crystal	case	functional	remark	result
MeC(NMe)2* + H₂O₂* → MeC(NMe)(NHMe)* + OOH* on Rh(111)	HMe-amd: N,N'-dimethylacetamidine, Me-amd: N,N'-dimethylacetamidinate	harmonic transition-state theory on rev-vdW-DF2	this method missed its lab check on barriers; further bonds break past the saddle	log₁₀(k1/s⁻¹), forward step, per site with θ = 1 for each adsorbed reactant, T = 200 °C 12.7; log₁₀(k1/s⁻¹), forward step, per site with θ = 1 for each adsorbed reactant, T = 300 °C 12.5; log₁₀(k1/s⁻¹), forward step, per site with θ = 1 for each adsorbed reactant, T = 400 °C 12.4
Ru(CH₂CHCHCH₂)* → Ru* + CH₂CHCHCH₂* on the Ru(0001) surface	-	harmonic transition-state theory on r2SCAN+rVV10//rev-vdW-DF2	the same calculation in rev-vdW-DF2 missed its lab check on barriers	log10 of the rate constant of the forward reaction in s⁻¹ at 200 °C 8.1; log10 of the rate constant of the forward reaction in s⁻¹ at 300 °C 8.9; log10 of the rate constant of the forward reaction in s⁻¹ at 400 °C 9.5; base-10 logarithm of the per-site reverse rate constant in s⁻¹ at 300 °C and unit coverages 7.0
surface reaction SiH(ads) → H(ads) + Si(ads) on Ir(111)	-	harmonic transition-state theory on rev-vdW-DF2	this method missed its lab check on barriers; the saddle is mainly another motion than the bond's breaking	log10 of the rate constant of the forward reaction in s⁻¹ at 200 °C 6.1; log10 of the rate constant of the forward reaction in s⁻¹ at 300 °C 7.3; log10 of the rate constant of the forward reaction in s⁻¹ at 400 °C 8.2; base-10 logarithm of the per-site reverse rate constant in s⁻¹ at 300 °C and unit coverages 7.0
the reaction Al(EtCp)(CH3)* → Al(CH3)* + (EtCp)* on Al-terminated RuAl(100)	-	harmonic transition-state theory on r2SCAN+rVV10//rev-vdW-DF2	the same calculation in rev-vdW-DF2 missed its lab check on barriers; only an estimate, as no saddle converged	log10 of the rate constant of the forward reaction in s⁻¹ at 200 °C -0.6; log10 of the rate constant of the forward reaction in s⁻¹ at 300 °C 1.8; log10 of the rate constant of the forward reaction in s⁻¹ at 400 °C 3.5; base-10 logarithm of the per-site reverse rate constant in s⁻¹ at 300 °C and unit coverages 5.7
reaction Al(N(CH3)2)(CH3)2* → Al(N(CH3)2)(CH3)* + CH3* on Al/Sc-terminated Al3Sc(111)	-	harmonic transition-state theory on r2SCAN+rVV10//rev-vdW-DF2	the same calculation in rev-vdW-DF2 missed its lab check on barriers	log10 of the rate constant of the forward reaction in s⁻¹ at 200 °C 7.6; log10 of the rate constant of the forward reaction in s⁻¹ at 300 °C 8.6; log10 of the rate constant of the forward reaction in s⁻¹ at 400 °C 9.2; base-10 logarithm of the per-site reverse rate constant in s⁻¹ at 300 °C and unit coverages 6.4; base-10 logarithm of the reactive sticking coefficient at 300 °C 0.0
bond scission of adsorbed BH₂Cl that gives BHCl* and H* on molybdenum (110)	-	harmonic transition-state theory on RPBE//rev-vdW-DF2	-	log10 of the rate constant of the forward reaction in s⁻¹ at 200 °C 10.8; log10 of the rate constant of the forward reaction in s⁻¹ at 300 °C 11.4; log10 of the rate constant of the forward reaction in s⁻¹ at 400 °C 11.8; base-10 logarithm of the per-site reverse rate constant in s⁻¹ at 300 °C and unit coverages 9.4; base-10 logarithm of the reactive sticking coefficient at 300 °C 0.0
the reaction TiBr* → Ti* + Br* on Al-terminated Al3Ti(110)	-	harmonic transition-state theory on rev-vdW-DF2	this method missed its lab check on barriers; the program warned about an electronic state; the saddle has no imaginary mode on a rigid slab	log10 of the rate constant of the forward reaction in s⁻¹ at 200 °C -0.3; log10 of the rate constant of the forward reaction in s⁻¹ at 300 °C 2.0; log10 of the rate constant of the forward reaction in s⁻¹ at 400 °C 3.5
the reaction NH2* → NH* + H* on Al/Rh-terminated RhAl(110)	-	harmonic transition-state theory on optB88-vdW//rev-vdW-DF2	the same calculation in rev-vdW-DF2 missed its lab check on barriers	log10 of the rate constant of the forward reaction in s⁻¹ at 200 °C 4.5; log10 of the rate constant of the forward reaction in s⁻¹ at 300 °C 6.0; log10 of the rate constant of the forward reaction in s⁻¹ at 400 °C 7.1; base-10 logarithm of the per-site reverse rate constant in s⁻¹ at 300 °C and unit coverages 2.5
reaction SiI* + H* → HI* + Si* on Si-terminated hexagonal MoSi2(10-11)	-	harmonic transition-state theory on RPBE//rev-vdW-DF2	no saddle was found on the path	log₁₀(k1/s⁻¹), forward step, per site with θ = 1 for each adsorbed reactant, T = 200 °C -2.6; log₁₀(k1/s⁻¹), forward step, per site with θ = 1 for each adsorbed reactant, T = 300 °C 0.5; log₁₀(k1/s⁻¹), forward step, per site with θ = 1 for each adsorbed reactant, T = 400 °C 2.6; base-10 logarithm of the per-site reverse rate constant in s⁻¹ at 300 °C and unit coverages 10.5
reaction Ti(N(CH3)2)(Cp)* → Ti(Cp)* + N(CH3)2* on Al-terminated γ-TiAl(110)	-	harmonic transition-state theory on rev-vdW-DF2	this method missed its lab check on barriers	log10 of the rate constant of the forward reaction in s⁻¹ at 200 °C 3.3; log10 of the rate constant of the forward reaction in s⁻¹ at 300 °C 5.1; log10 of the rate constant of the forward reaction in s⁻¹ at 400 °C 6.3; base-10 logarithm of the per-site reverse rate constant in s⁻¹ at 300 °C and unit coverages 5.4
the reaction Ti(CH3)(NH2)Cl3* + H* → Ti(NH2)Cl3* + CH4* on N/Ti-terminated TiN(100)	-	harmonic transition-state theory on rev-vdW-DF2	this method missed its lab check on barriers	log₁₀(k1/s⁻¹), forward step, per site with θ = 1 for each adsorbed reactant, T = 200 °C 0.0; log₁₀(k1/s⁻¹), forward step, per site with θ = 1 for each adsorbed reactant, T = 300 °C 2.1; log₁₀(k1/s⁻¹), forward step, per site with θ = 1 for each adsorbed reactant, T = 400 °C 3.6; base-10 logarithm of the per-site reverse rate constant in s⁻¹ at 300 °C and unit coverages -11.2
reaction Al(CH3CH(CH2)CH3)(hfac)* → Al(hfac)* + CH3CH(CH2)CH3* on Al-terminated θ-CuAl2(001)	hfac: hexafluoroacetylacetonate	harmonic transition-state theory on r2SCAN+rVV10//rev-vdW-DF2	the same calculation in rev-vdW-DF2 missed its lab check on barriers	log10 of the rate constant of the forward reaction in s⁻¹ at 200 °C -1.3; log10 of the rate constant of the forward reaction in s⁻¹ at 300 °C 1.2; log10 of the rate constant of the forward reaction in s⁻¹ at 400 °C 3.0; base-10 logarithm of the per-site reverse rate constant in s⁻¹ at 300 °C and unit coverages 9.0
the reaction Cu(dmap)2* → Cu(dmap)* + dmap* on Cu(111)	dmap: 1-dimethylamino-2-propoxide	harmonic transition-state theory on r2SCAN+rVV10//rev-vdW-DF2	the same calculation in rev-vdW-DF2 missed its lab check on barriers; the saddle has no imaginary mode on a rigid slab	log10 of the rate constant of the forward reaction in s⁻¹ at 200 °C 10.6; log10 of the rate constant of the forward reaction in s⁻¹ at 300 °C 10.9; log10 of the rate constant of the forward reaction in s⁻¹ at 400 °C 11.1; base-10 logarithm of the per-site reverse rate constant in s⁻¹ at 300 °C and unit coverages 5.3; base-10 logarithm of the reactive sticking coefficient at 300 °C 0.0
the reaction Al(CH3)2Cl2* → Al(CH3)2Cl* + Cl* on Al/Ni-terminated NiAl(110)	-	harmonic transition-state theory on rev-vdW-DF2	this method missed its lab check on barriers	log10 of the rate constant of the forward reaction in s⁻¹ at 200 °C 8.9; log10 of the rate constant of the forward reaction in s⁻¹ at 300 °C 9.5; log10 of the rate constant of the forward reaction in s⁻¹ at 400 °C 10.0; base-10 logarithm of the per-site reverse rate constant in s⁻¹ at 300 °C and unit coverages 9.2
SiI₂N(CH₃)₂(ads) → N(CH₃)₂(ads) + SiI₂(ads) on Mo₃Si(110) with Si termination	-	harmonic transition-state theory on rev-vdW-DF2	this method missed its lab check on barriers	log10 of the rate constant of the forward reaction in s⁻¹ at 200 °C 3.8; log10 of the rate constant of the forward reaction in s⁻¹ at 300 °C 5.2; log10 of the rate constant of the forward reaction in s⁻¹ at 400 °C 6.1; base-10 logarithm of the per-site reverse rate constant in s⁻¹ at 300 °C and unit coverages 7.5
CN* → C* + N* on Al/Ir-terminated IrAl(110)	-	harmonic transition-state theory on RPBE//rev-vdW-DF2	-	log10 of the rate constant of the forward reaction in s⁻¹ at 200 °C -15.5; log10 of the rate constant of the forward reaction in s⁻¹ at 300 °C -10.6; log10 of the rate constant of the forward reaction in s⁻¹ at 400 °C -7.2; base-10 logarithm of the per-site reverse rate constant in s⁻¹ at 300 °C and unit coverages 4.1